Simulation summary

monoclinic YAgS₂ (C2); PET-OMat-S+D3(BJ) (machine-learned potential); lowest zone-centre optic mode frequency (negative when imaginary) 51.48 cm^-1; lattice thermal conductivity (κ_xx + κ_yy + κ_zz)/3 at 300 K 1.750 W/m·K; average κ_L at 300 K (isotopically pure) 1.753 W/m·K
rhombohedral SrBi₂O₄ (R-3m), +4.5% uniaxial strain along [11-20]; r2SCAN+D3(BJ) (remark: doubtful: this method may have relaxed the cell to another structure than the given one); volume 18.7 Å3/atom